At the MACE-MPA-0 (machine-learned potential) level, Rb2LiTcO4 [I-4] shows a Voigt–Reuss–Hill shear modulus of 16.78 GPa, a VRH-averaged elastic modulus E of 43.00 GPa, an elastic tensor component C11 of 71.07 GPa, an elastic tensor component C12 of 19.87 GPa, an elastic tensor component C13 of 23.54 GPa and an elastic tensor component C33 of 34.81 GPa.
According to PBEsol, LuY4 [I4/m] (on the lattice of LaY4) has a resistivity ρ at 300 K of 46 μΩ·cm.
At the PBEsol level, NiLi7 [Fm-3m] shows an incompressibility of 22 GPa.
According to PBEsol, ReO3-type calcium hexafluorozirconate has a V/N of 19 Å3/atom.
At the r2SCAN0 level, scandium dioxide [C2/m] (+3% uniaxial strain along [100], other dimensions held) shows a computed direct band gap of 6.429 eV.
According to PBEsol+DMFT, BaNiPF [P4/nmm] (+0.8% biaxial strain in the (001) plane) has a maximum PM-phase persistent d-shell moment of 0.028 μB, a maximum short-time (τ = 0) d-shell moment of 0.917 μB and a quasiparticle mass renormalization of 1.115.
According to r2SCAN+SOC, Pt2AuIn [P4/mmm] has a near-Fermi-level density of states (DOS, window half-width ≈ 0.2 eV) of 0.197 states/eV per atom.
According to r2SCAN+SOC, Na2InAlSeS3 [P1] has an electron effective mass m* of 0.32 m_0.
At the PBE0 level, rock-salt MgSe [Fm-3m] shows a computed band gap E_g of 3.4 eV. Measurements on MgSe (zincblende, F-43m) find a band gap of 4.0 eV.
At the DD-PBE0 level, MgGa2GeN4 [I-42m] shows a computed band gap E_g of 3.6 eV.
At the r2SCAN level, Ir2PtNiAl2 [P4mm] (remark: without LO-TO splitting) shows an ω_max(Γ) of 393 1/cm.
At the HSE06+D3 level, SbSeCl [C2/m] (+2% biaxial strain in the (100) plane) shows a computed direct band gap of 1.967 eV.
According to LDA, HfRhBi [F-43m] (on the lattice of HfRhSb) has a computed band gap E_g of 1.0 eV.
According to PBEsol, CdZn7S5Se3 [P3m1] has a Θ_D (elastic) of 297.7 K.
At the PET-MAD-S 1.6 (machine-learned potential) level, ScPtZn [P-62m] shows a V/N of 17 Å3/atom.
According to HSE06, Si7Ge [P-43m] (remark: doubtful: it includes the strain energy of another functional's geometry) has a formation enthalpy of 0.0 eV atom⁻¹.